Calculated properties

DFT (r2SCAN) predicts that a Ga atom (bonded to 5 O; 3.84 Å from the defect) at interstitial H (charge -1; as H on metal; nearest metals Ga at 1.6 Å, Zn at 2.1 Å, Ga at 2.3 Å, Ga at 2.9 Å and Ga at 3.1 Å) in amorphous Ga-Zn oxide (Ga:Zn = 2:1) (remark: not checked against measurements; a learned potential made the glass; usually not the lowest form at this charge; includes a lasting rearrangement of the glass; without the cell's charged background, about 0.2 eV higher per unit of positive charge; with the core hole its sign may differ) has a Ga 1s binding energy shift in the initial-state approximation, relative to the Ga mean in the pristine film of 0.01 eV and an initial-state gallium 1s core-electron binding energy minus that of the same atom without the defect of 0.10 eV.
DFT (r2SCAN) gives a Ga atom (bonded to 4 O; 3.56 Å from the defect) at interstitial H (charge -1; as H on metal; nearest metals Zn at 1.6 Å, Zn at 1.8 Å, Zn at 2.7 Å, Zn at 3.0 Å and Ga at 3.1 Å) in amorphous In-Ga-Zn oxide (In:Ga:Zn = 1:1:4) (remark: not checked against measurements; a learned potential made the glass; usually not the lowest form at this charge; without the cell's charged background, about 0.2 eV higher per unit of positive charge; with the core hole its sign may differ) a Ga 1s binding energy shift in the initial-state approximation, relative to the Ga mean in the pristine film of -0.03 eV and an initial-state gallium 1s core-electron binding energy minus that of the same atom without the defect of -0.01 eV.
DFT (r2SCAN) gives a Ga atom (neighbours O at 1.81, 1.82 and 1.85 Å; H at 1.64 Å; nearest metal Zn at 2.90 Å; 1.64 Å from the defect) at an O vacancy holding two H (charge 0; as two H on metals; the missing O was bonded to 1 Ga and 3 Zn; nearest metals Ga at 1.6 Å, Zn at 2.1 Å, Zn at 2.2 Å, Zn at 3.0 Å and Zn at 3.5 Å) in amorphous Ga-Zn oxide (Ga:Zn = 1:5) (remark: not checked against measurements; a learned potential made the glass; includes a lasting rearrangement of the glass; with the core hole its sign may differ) a Ga 1s binding energy shift in the initial-state approximation, relative to the Ga mean in the pristine film of 0.12 eV and an initial-state gallium 1s core-electron binding energy minus that of the same atom without the defect of 0.69 eV.
DFT (r2SCAN) gives a Ga atom (bonded to 4 O; 3.64 Å from the defect) at interstitial H (charge +1; as a hydroxyl; nearest metals Zn at 2.5 Å, Ga at 2.5 Å, Zn at 2.6 Å, Zn at 2.9 Å and Zn at 3.1 Å) in amorphous oxide of Ga and Zn in the atomic ratio 1:2 (remark: not checked against measurements; a learned potential made the glass; without the cell's charged background, about 0.2 eV higher per unit of positive charge; with the core hole its sign may differ) a Ga 1s binding energy shift in the initial-state approximation, relative to the Ga mean in the pristine film of -0.55 eV and an initial-state gallium 1s core-electron binding energy minus that of the same atom without the defect of 0.06 eV.
DFT (r2SCAN) gives a Ga atom (neighbours O at 1.84, 1.86, 1.87 and 1.94 Å; H at 1.89 Å; nearest metal In at 3.02 Å; 1.89 Å from the defect) at interstitial H (charge -1; as H on metal; nearest metals Ga at 1.9 Å, Ga at 2.0 Å, In at 2.0 Å, Zn at 2.6 Å and In at 3.3 Å) in amorphous In-Ga-Zn oxide (In:Ga:Zn = 2:3:1) (remark: not checked against measurements; a learned potential made the glass; usually not the lowest form at this charge; without the cell's charged background, about 0.2 eV higher per unit of positive charge; with the core hole its sign may differ) a Ga 1s binding energy shift in the initial-state approximation, relative to the Ga mean in the pristine film of 0.22 eV and an initial-state gallium 1s core-electron binding energy minus that of the same atom without the defect of -0.08 eV.
DFT (r2SCAN) gives a Ga atom (bonded to 5 O; 3.90 Å from the defect) at an O vacancy (charge +2; the missing O was bonded to 1 In and 3 Ga; nearest metals In at 2.0 Å, Ga at 2.3 Å, Ga at 2.3 Å, Ga at 2.6 Å and Ga at 3.4 Å) in amorphous InGaZnO_x (In/Ga/Zn molar ratio 1/2/1) (remark: not checked against measurements; a learned potential made the glass; includes a lasting rearrangement of the glass; without the cell's charged background, about 0.2 eV higher per unit of positive charge; with the core hole its sign may differ) a Ga 1s binding energy shift in the initial-state approximation, relative to the Ga mean in the pristine film of 0.19 eV and an initial-state gallium 1s core-electron binding energy minus that of the same atom without the defect of 0.27 eV.
DFT (r2SCAN) gives a Ga atom (bonded to 4 O; to 5 O without the defect; 2.50 Å from the defect) at interstitial H (charge -1; as a hydroxyl; nearest metals Ga at 2.5 Å, Ga at 2.5 Å, Ga at 2.7 Å, Ga at 2.9 Å and Zn at 2.9 Å) in amorphous In-Ga-Zn oxide (In:Ga:Zn = 1:4:1) (remark: not checked against measurements; a learned potential made the glass; metals trap two of the electrons, and in HSE06 such forms are almost never as stable as charge +1; includes a lasting rearrangement of the glass; without the cell's charged background, about 0.2 eV higher per unit of positive charge; with the core hole its sign may differ) a Ga 1s binding energy shift in the initial-state approximation, relative to the Ga mean in the pristine film of 0.07 eV and an initial-state gallium 1s core-electron binding energy minus that of the same atom without the defect of 0.10 eV.
DFT (r2SCAN) gives a Ga atom (bonded to 4 O; 3.73 Å from the defect) at an O vacancy (charge +2; the missing O was bonded to 2 Ga and 1 Zn; nearest metals Ga at 2.0 Å, Ga at 2.1 Å, Zn at 2.5 Å, Ga at 3.6 Å and Zn at 3.7 Å) in amorphous oxide of Ga and Zn in the atomic ratio 5:1 (remark: not checked against measurements; a learned potential made the glass; without the cell's charged background, about 0.2 eV higher per unit of positive charge; with the core hole its sign may differ) a Ga 1s binding energy shift in the initial-state approximation, relative to the Ga mean in the pristine film of 0.20 eV and an initial-state gallium 1s core-electron binding energy minus that of the same atom without the defect of 0.22 eV.
DFT (r2SCAN) predicts that a Ga atom (bonded to 5 O; 2.57 Å from the defect) at an O vacancy (charge +2; the missing O was bonded to 1 In and 2 Ga; nearest metals Ga at 2.1 Å, In at 2.2 Å, Ga at 2.6 Å, Ga at 2.8 Å and In at 3.6 Å) in amorphous oxide of In and Ga in the atomic ratio 2:1 (remark: not checked against measurements; a learned potential made the glass; includes a lasting rearrangement of the glass; without the cell's charged background, about 0.2 eV higher per unit of positive charge; with the core hole its sign may differ) has a Ga 1s binding energy shift in the initial-state approximation, relative to the Ga mean in the pristine film of 0.21 eV and an initial-state gallium 1s core-electron binding energy minus that of the same atom without the defect of 0.39 eV.
DFT (r2SCAN) predicts that a Ga atom (bonded to 5 O; 3.70 Å from the defect) at an O vacancy holding two H (charge +2; as one H on metal and a hydroxyl; the missing O was bonded to 1 In and 2 Ga; nearest metals Ga at 1.9 Å, In at 2.2 Å, Ga at 2.5 Å, Ga at 2.8 Å and Ga at 3.6 Å) in amorphous oxide of In and Ga in the atomic ratio 1:2 (remark: not checked against measurements; a learned potential made the glass; without the cell's charged background, about 0.2 eV higher per unit of positive charge; with the core hole its sign may differ) has a Ga 1s binding energy shift in the initial-state approximation, relative to the Ga mean in the pristine film of -0.12 eV and an initial-state gallium 1s core-electron binding energy minus that of the same atom without the defect of 0.09 eV.
DFT (r2SCAN) predicts that a Ga atom (with a share of the trapped electrons; neighbours O at 1.88, 1.89 and 1.95 Å; nearest metal Ga at 2.41 Å; 2.83 Å from the defect) at interstitial H (charge -1; as a hydroxyl; nearest metals Ga at 2.4 Å, Ga at 2.6 Å, Ga at 2.8 Å, Ga at 2.8 Å and Ga at 2.9 Å) in amorphous Ga2O3 (remark: not checked against measurements; a learned potential made the glass; metals trap two of the electrons; without the cell's charged background, about 0.2 eV higher per unit of positive charge; with the core hole its sign may differ) has a Ga 1s binding energy shift in the initial-state approximation, relative to the Ga mean in the pristine film of 0.07 eV and an initial-state gallium 1s core-electron binding energy minus that of the same atom without the defect of -0.13 eV.
DFT (r2SCAN) predicts that a Ga atom (bonded to 5 O; 3.77 Å from the defect) at an O vacancy with one H 2.8 Å away (charge -1; as H on metal; the missing O was bonded to 3 In; the metals nearest to the vacant site are In at 1.6 Å, In at 1.8 Å, In at 2.3 Å, In at 3.2 Å and Ga at 3.6 Å) in amorphous InGaZnO_x (In/Ga/Zn molar ratio 3/1/1) (remark: not checked against measurements; a learned potential made the glass; it may ionize in a larger cell; metals trap two of the electrons, and in HSE06 such forms are almost never as stable as charge +1; without the cell's charged background, about 0.2 eV higher per unit of positive charge; with the core hole its sign may differ) has a Ga 1s binding energy shift in the initial-state approximation, relative to the Ga mean in the pristine film of -0.05 eV and an initial-state gallium 1s core-electron binding energy minus that of the same atom without the defect of -0.29 eV.
DFT (r2SCAN) predicts that a Ga atom (bonded to 4 O; 3.86 Å from the defect) at interstitial H (charge -1; as a hydroxyl; nearest metals Ga at 2.2 Å, Ga at 2.3 Å, In at 2.7 Å, Ga at 3.3 Å and Ga at 3.6 Å) in amorphous In-Ga oxide (In:Ga = 1:5) (remark: not checked against measurements; a learned potential made the glass; the structure isn't a minimum in HSE06; it may ionize in a larger cell; metals trap two of the electrons, and in HSE06 such forms are almost never as stable as charge +1; without the cell's charged background, about 0.2 eV higher per unit of positive charge; with the core hole its sign may differ) has a Ga 1s binding energy shift in the initial-state approximation, relative to the Ga mean in the pristine film of 0.29 eV and an initial-state gallium 1s core-electron binding energy minus that of the same atom without the defect of -0.04 eV.
DFT (r2SCAN) predicts that a Ga atom (bonded to 4 O; 3.43 Å from the defect) at an O vacancy holding one H (charge +1; as H on metal; the missing O was bonded to 2 In and 2 Ga; nearest metals Ga at 1.9 Å, In at 2.3 Å, Ga at 2.4 Å, In at 2.5 Å and Ga at 3.4 Å) in amorphous oxide of In and Ga in the atomic ratio 3:1 (remark: not checked against measurements; a learned potential made the glass; the structure isn't a minimum in HSE06; includes a lasting rearrangement of the glass; without the cell's charged background, about 0.2 eV higher per unit of positive charge; with the core hole its sign may differ) has a Ga 1s binding energy shift in the initial-state approximation, relative to the Ga mean in the pristine film of 0.43 eV and an initial-state gallium 1s core-electron binding energy minus that of the same atom without the defect of 0.16 eV.
DFT (r2SCAN) predicts that a Ga atom (with a share of the trapped electrons; neighbours O at 1.88, 1.89 and 1.98 Å; nearest metal Ga at 2.60 Å; 1.68 Å from the defect) at an O vacancy (charge 0; the missing O was bonded to 1 In and 2 Ga; nearest metals Ga at 1.5 Å, Ga at 1.7 Å, In at 2.7 Å, Ga at 3.3 Å and Zn at 3.6 Å) in amorphous InGaZnO_x (In/Ga/Zn molar ratio 3/2/1) (remark: not checked against measurements; a learned potential made the glass; with the core hole its sign may differ) has a Ga 1s binding energy shift in the initial-state approximation, relative to the Ga mean in the pristine film of 0.16 eV and an initial-state gallium 1s core-electron binding energy minus that of the same atom without the defect of 0.11 eV.
DFT (r2SCAN) gives a Ga atom (bonded to 4 O; 3.63 Å from the defect) at an O vacancy holding two H (charge 0; as two H on metals; the missing O was bonded to 2 Ga and 1 Zn; nearest metals Ga at 1.7 Å, Ga at 2.9 Å, Ga at 3.1 Å, Zn at 3.6 Å and Ga at 3.7 Å) in amorphous Ga-Zn oxide (Ga:Zn = 1:1) (remark: not checked against measurements; a learned potential made the glass; includes a lasting rearrangement of the glass; with the core hole its sign may differ) a Ga 1s binding energy shift in the initial-state approximation, relative to the Ga mean in the pristine film of -0.25 eV and an initial-state gallium 1s core-electron binding energy minus that of the same atom without the defect of 0.01 eV.
DFT (r2SCAN) predicts that a Ga atom (bonded to 4 O; 3.18 Å from the defect) at an O vacancy (charge +2; the missing O was bonded to 1 In, 1 Ga and 2 Zn; nearest metals Zn at 1.5 Å, Ga at 2.3 Å, In at 2.4 Å, Ga at 3.2 Å and Zn at 3.3 Å) in amorphous InGaZnO4 of low density (5.53 g/cm³) (remark: not checked against measurements; a learned potential made the glass; without the cell's charged background, about 0.2 eV higher per unit of positive charge; with the core hole its sign may differ) has a Ga 1s binding energy shift in the initial-state approximation, relative to the Ga mean in the pristine film of 0.17 eV and an initial-state gallium 1s core-electron binding energy minus that of the same atom without the defect of 0.28 eV.
DFT (r2SCAN) predicts that a Ga atom (bonded to 5 O; 2.35 Å from the defect) at interstitial H (charge +1; as a hydroxyl; nearest metals Ga at 2.4 Å, Ga at 2.4 Å, In at 2.8 Å, In at 2.9 Å and Ga at 3.0 Å) in amorphous In-Ga oxide (In:Ga = 1:1) (remark: not checked against measurements; a learned potential made the glass; includes a lasting rearrangement of the glass; without the cell's charged background, about 0.2 eV higher per unit of positive charge; with the core hole its sign may differ) has a Ga 1s binding energy shift in the initial-state approximation, relative to the Ga mean in the pristine film of 0.15 eV and an initial-state gallium 1s core-electron binding energy minus that of the same atom without the defect of 0.17 eV.
DFT (r2SCAN) gives a Ga atom (bonded to 4 O; 3.21 Å from the defect) at an O vacancy (charge 0; the missing O was bonded to 2 In, 1 Ga and 1 Zn; nearest metals Zn at 1.7 Å, Ga at 2.0 Å, In at 2.4 Å, In at 2.6 Å and Ga at 3.2 Å) in amorphous InGaZnO_x (In/Ga/Zn molar ratio 4/1/1) (remark: not checked against measurements; a learned potential made the glass; with the core hole its sign may differ) a Ga 1s binding energy shift in the initial-state approximation, relative to the Ga mean in the pristine film of 0.27 eV and an initial-state gallium 1s core-electron binding energy minus that of the same atom without the defect of 0.24 eV.
DFT (r2SCAN) predicts that a Ga atom (bonded to 4 O; to 5 O without the defect; 3.91 Å from the defect) at an O vacancy (charge +2; the missing O was bonded to 3 In and 1 Ga; nearest metals Ga at 2.2 Å, In at 2.3 Å, In at 2.8 Å and Ga at 3.9 Å) in amorphous InGaZnO_x (In/Ga/Zn molar ratio 10/1/1) (remark: not checked against measurements; a learned potential made the glass; includes a lasting rearrangement of the glass; without the cell's charged background, about 0.2 eV higher per unit of positive charge; with the core hole its sign may differ) has a Ga 1s binding energy shift in the initial-state approximation, relative to the Ga mean in the pristine film of -0.26 eV and an initial-state gallium 1s core-electron binding energy minus that of the same atom without the defect of 0.12 eV.
DFT (r2SCAN) predicts that a Ga atom (neighbours O at 1.84, 1.85 and 1.86 Å; H at 1.62 Å; nearest metal Zn at 2.95 Å; 1.62 Å from the defect) at an O vacancy holding one H (charge +1; as H on metal; the missing O was bonded to 1 In, 1 Ga and 1 Zn; nearest metals Ga at 1.9 Å, Zn at 2.2 Å, Zn at 2.7 Å, In at 3.0 Å and Ga at 3.7 Å) in amorphous InGaZnO_x (In/Ga/Zn molar ratio 2/1/2) (remark: not checked against measurements; a learned potential made the glass; without the cell's charged background, about 0.2 eV higher per unit of positive charge; with the core hole its sign may differ) has a Ga 1s binding energy shift in the initial-state approximation, relative to the Ga mean in the pristine film of 0.51 eV and an initial-state gallium 1s core-electron binding energy minus that of the same atom without the defect of 0.41 eV.
DFT (r2SCAN) gives a Ga atom (with a share of the trapped electrons; neighbours O at 1.85, 1.87 and 1.90 Å; nearest metal In at 2.80 Å; 1.52 Å from the defect) at an O vacancy with one H 2.1 Å away (charge -1; as H on metal; the missing O was bonded to 2 In and 1 Ga; the metals nearest to the vacant site are Ga at 1.5 Å, In at 1.7 Å, In at 2.3 Å, Ga at 3.8 Å and In at 3.9 Å) in amorphous InGaZnO_x (In/Ga/Zn molar ratio 2/1/1) (remark: not checked against measurements; a learned potential made the glass; metals trap two of the electrons, and in HSE06 such forms are almost never as stable as charge +1; without the cell's charged background, about 0.2 eV higher per unit of positive charge; with the core hole its sign may differ) a Ga 1s binding energy shift in the initial-state approximation, relative to the Ga mean in the pristine film of 0.16 eV and an initial-state gallium 1s core-electron binding energy minus that of the same atom without the defect of 0.32 eV.
DFT (r2SCAN) gives a Ga atom (neighbours O at 1.83, 1.83, 1.85 and 1.93 Å; nearest metal Ga at 3.01 Å; 2.48 Å from the defect) at interstitial H (charge +1; as a hydroxyl; nearest metals Ga at 2.4 Å, Ga at 2.5 Å, Zn at 2.8 Å, In at 3.4 Å and Zn at 3.5 Å) in amorphous In-Ga-Zn oxide (In:Ga:Zn = 1:3:6) (remark: not checked against measurements; a learned potential made the glass; without the cell's charged background, about 0.2 eV higher per unit of positive charge; with the core hole its sign may differ) a Ga 1s binding energy shift in the initial-state approximation, relative to the Ga mean in the pristine film of 0.35 eV and an initial-state gallium 1s core-electron binding energy minus that of the same atom without the defect of 0.57 eV.
DFT (r2SCAN) gives a Ga atom (bonded to 5 O; 3.26 Å from the defect) at two interstitial H from a split H2 (charge 0; as one H on metal and a hydroxyl; the metals nearest to either H are Zn at 1.7 Å, Zn at 1.8 Å, Zn at 2.2 Å, In at 2.6 Å and In at 2.8 Å) in amorphous InGaZnO_x (In/Ga/Zn molar ratio 2/1/3) (remark: not checked against measurements; a learned potential made the glass; with the core hole its sign may differ) a Ga 1s binding energy shift in the initial-state approximation, relative to the Ga mean in the pristine film of 0.08 eV and an initial-state gallium 1s core-electron binding energy minus that of the same atom without the defect of 0.00 eV.